## Sc₂Zn₅Ga (space group No. 38)
PBEsol results
volume: 15.9 Å³/atom